Calculated properties

## Σ3 (11-1)/(-1-15) asymmetric tilt boundary with a [1-10] tilt axis in diamond-structured Ge
r2SCAN meta-GGA results
remark: may depend on the cell's size
shortest Ge-Ge distance: 2.41 Å